DFT results

Formula; Case; Theory; Remark; Result
Ru(0001) slab with an ordered (2×2) overlayer of O adatoms in threefold hcp positions (¼ monolayer); "surface Ru atom (bonded to 9 Ru, and to N of the adsorbate; 1.1 Å below the adsorbate-free surface's top heavy atom) beside intact adsorbed HNEtMe, at a coverage of 0.99/nm²"; r²SCAN ΔSCF on r²SCAN+rVV10 geometries; its lab check passed, but had no case like this; "Ru 3d5/2 core-level binding energy (CLBE, Fermi-level reference, aligned to one measured peak) 279.67 eV; Ru 3d5/2 binding energy shift relative to the substrate peak -0.33 eV; initial-state contribution to the Ru 3d5/2 core-level shift relative to the substrate peak -0.31 eV; ΔBE_final(Ru 3d5/2) vs. substrate peak -0.02 eV"
Mg replacing Ga, plus added H, near the interface of an amorphous HfO2 layer on amorphous InGa3Zn2O8; 2.9 Å deep in a-InGa3Zn2O8, measured from interface 1; HSE06 hybrid DFT; "one site in one model; its depth differs with its charge; not checked against measurements"; "E_bind of H (isolated-atom reference, positive = stable against loss of the atom), same charge +1 with and without the atom 4.43 eV; hydrogen binding energy (positive when bound, relative to the free atom) for EF at the top of the valence band of amorphous InGa3Zn2O8 5.81 eV"